Simulation summary

formula  system  method  remark  result
interstitial O at the (10 $\bar{6}$ $\bar{4}$ 1)/(8 $\bar{6}$ $\bar{2}$ $\bar{9}$) asymmetric grain boundary (70°) of hcp Ru  site at rank 130 of 137 in descending stability according to a machine-learned interatomic potential, solute atoms per area 0.99 nm⁻²  DFT-r2SCAN  -  nearest-neighbor O-Ru distance (shortest) 1.91 Å; net atomic charge of the O solute from Bader analysis -0.97 e; Voronoi polyhedron volume of the O impurity 9.7 Å^3
gas-phase dissociation MgCp(SMe)⁻ → MgCp⁻ + SMe  -  ωB97M-V//ωB97X-D3(BJ)  not checked against measurements  E$_{diss}$ at 0 K 2.46 eV
amorphous Ga2O3  Ga atom (neighbours O at 1.87, 1.87 and 1.87 Å; H at 1.64 Å; nearest metal Ga at 3.09 Å; 1.64 Å from the defect) at an O vacancy holding one H (charge 0; as H on metal; the missing O was bonded to 3 Ga; nearest metals Ga at 1.8 Å, Ga at 2.2 Å, Ga at 2.2 Å, Ga at 3.0 Å and Ga at 3.2 Å)  LAK on r2SCAN geometries  not checked against measurements; a learned potential made the glass; the isotropic part lacks core polarization; this form is never the stable one in HSE06  ⁶⁹Ga Fermi-contact hyperfine constant 1285 MHz; smallest-magnitude principal component of the ⁶⁹Ga HFC tensor 1250 MHz; ⁶⁹Ga hyperfine tensor eigenvalue of second-largest magnitude 1252 MHz; largest-magnitude principal value of the ⁶⁹Ga hyperfine tensor 1353 MHz
zincblende boron nitride  arsenic atom occupying a boron lattice site (AsB), 1e20 neutral defects per cm³ at 300 K, in the relaxation time approximation  PBEsol (partly with r2SCAN force constants) + T-matrix and Boltzmann transport  the same calculation in r2SCAN missed its lab check; from a small supercell, whose images affect the defect strongly  frequency at which the cumulative κ$_L$ reaches 50% of its total 7.0 THz; Λ$_{ph}$ at 50% cumulative κ$_{ph}$ 88 nm
the reaction CH3CN* + O* → CH2CN* + OH* on Cu(111)  -  harmonic transition-state theory on RPBE//rev-vdW-DF2  a lower minimum lies just before the saddle  log10 k$_{fwd}$ (s⁻¹ per site, unit coverages) at 200 °C 8.6; log10 k$_{fwd}$ (s⁻¹ per site, unit coverages) at 300 °C 9.1; log10 k$_{fwd}$ (s⁻¹ per site, unit coverages) at 400 °C 9.5
aqueous-phase reaction [TiO(H$_2$O)$_5$]²⁺ + C$_2$H$_8$O$_7$P$_2$ → [Ti(C$_2$H$_7$O$_7$P$_2$)(OH)(H$_2$O)$_3$]²⁺ + 2 H$_2$O  ligand, in any protonation state: 1-hydroxyethane-1,1-diphosphonate  ωB97M-V/C-PCM//B3LYP-D4 with no outer waters  not checked against measurements, and ωB97M-V/SMD's mean absolute error on binding constants is 8.1 log units  log K$_{eq}$ at 25 °C 5.8
reaction Ni(PF3)4(g) + 1/2 Si2Cl6(g) + 3/2 H2(g) → NiSi(s) + 4 PF3(g) + 3 HCl(g)  -  rev-vdW-DF2  this method missed its lab check, putting depositions too far uphill  reaction energy from total electronic energies 3.07 eV; reaction free energy at 200 °C with each gas at 1 bar -0.16 eV; reaction free energy at 300 °C with each gas at 1 bar -0.77 eV; reaction free energy at 400 °C with each gas at 1 bar -1.38 eV
Al substituting for one Ir atom at a depth of 2.2 Å in Ir(111)  -  BEEF-vdW on rescaled rev-vdW-DF2 geometries  the same calculation in rev-vdW-DF2 missed its lab check on pure metals  substitutional energy of Al at the Ir site (μ_Al and μ_Ir from the pure solids) -1.86 eV; impurity segregation energy, E(this site) − E(same site type 4.4 Å deep) -0.54 eV